Simulation summary

Compound; Space group; Case; Theory; Remark; Magnetization M [μB per atom]; experiment
CrPt6Bi; P4/mmm; -; DFT-PBEsol; -; 0.44; -
V2Pt3S6Se4; P3m1; on the lattice of Nb2Pt3S6Se4; HSE06+D3(BJ); -; 0.14; -
FeSbO4; C2; -; hybrid DFT (HSE06); -; 0.00; -
CoPt7; Fm-3m; +1% biaxial strain in the (001) plane; DFT-PBEsol; doubtful; 0.48; -
Mn3Sn2; Pnma; -; hybrid DFT (HSE06); -; 2.51; -
Fe4Pt6CoNi; P4/mmm; at 4 GPa; hybrid DFT (HSE06); -; 1.52; -
RuCo3Ni2; Amm2; -; DFT-PBEsol; -; 0.91; -
γ′-TiCo3; -; +3% biaxial strain in the (110) plane; DFT (LDA); -; 0.09; -
PtPd3Fe4; I4/mmm; spins ferromagnetic; DFT (r2SCAN); -; 1.72; -
Cr2Se2ClI; Pmm2; +1% biaxial strain in the (001) plane; rev-vdW-DF2; -; 1.00; -
CaCoF6; R-3m; -; TASK; -; 0.62; -
TiCo2Al2; R3m; -1% uniaxial strain along [0001]; DFT (r2SCAN); -; 0.37; -
Ni4Pd3; I4/mmm; on the lattice of Ni4Ag3; BEEF-vdW; -; 0.52; -
VCr2CoRh4; I4/mmm; -; DFT-PBEsol; doubtful: the k-mesh, or the interpolation on it, may be too coarse; 0.17; -
MnPd5As; P4/mmm; spins parallel; WC; -; 0.63; -
BaNi4O7; P6_3/m; -; DFT (r2SCAN); -; 0.33; -
Ag2FeCuP2O8; P-4; -; LDA+U; -; 0.36; -
Cs2MoI6; P-3m1; -; DFT-PBEsol; -; 0.22; -
VTiNbS6; Cm; -0.75% uniaxial strain along [010]; r2SCAN+D3(BJ); -; 0.23; -
Co5PtCu; I4mm; -; DFT-PBEsol; -; 1.21; -
MnGaGe; P4/nmm; spins alternating (110) planes; DFT-PBEsol; -; 0.00; MnGaGe (Cu2Sb type, P4/nmm): saturation moment per atom = 0.553 μB
FeCo2B4; Immm; -; DFT (r2SCAN); -; 0.37; -
SrRuFeO6; P-31c; -3% biaxial strain in the (0001) plane; hybrid DFT (HSE06); -; 0.67; -
Ba3NdZn4; P4/mmm; -; mBEEF; -; 0.53; -